Bi$_2$EuSrCs$_2$ (P$\bar{4}$m2) by r²SCAN+rVV10 → electron effective mass 0.25 electron masses
Sn$_4$SiSe$_6$ (Cc) by r²SCAN+rVV10 → electron effective mass 1.40 electron masses
VCr$_3$Na$_4$Se$_8$ (R$\bar{3}$m) by r2SCAN → electron effective mass 1.20 electron masses
Ag$_8$BaS$_5$ (P2$_1$/m) by r2SCAN → electron effective mass 0.35 electron masses
C$_4$H$_8$CdO$_6$ (P2$_1$/c) by r²SCAN+rVV10 → electron effective mass 0.94 electron masses
Chevrel-phase Mo$_6$SrS$_8$ by HSE06 → electron effective mass 0.93 electron masses
Ti$_7$Zr$_5$O$_{24}$ (Pc) by r2SCAN → electron effective mass 12.00 electron masses
AgTl$_2$LiSe$_4$ (I$\bar{4}$) by r²SCAN+rVV10 → electron effective mass 0.09 electron masses
Sr6MgW4O18 (P1) by r²SCAN+U → electron effective mass 20.00 electron masses
HfCeCa$_2$N$_4$ (P2/m) by r2SCAN → electron effective mass 0.59 electron masses
AlMnF$_5$ (C2/c) by r²SCAN+U → electron effective mass 0.59 electron masses
Sr$_2$NiB$_2$O$_6$ (C2/m) by r²SCAN+U → electron effective mass 17.00 electron masses
CaPbMnBr6 (P-31c) by r²SCAN+U+rVV10 → electron effective mass 0.76 electron masses
RbSc3O5 (Pnma) by r2SCAN → electron effective mass 2.60 electron masses
TiPtMnO$_6$ (P$\bar{3}$1c) by r²SCAN+U → electron effective mass 2.00 electron masses
Al$_2$PuCmO$_6$ (Cm) by r2SCAN → electron effective mass 6.60 electron masses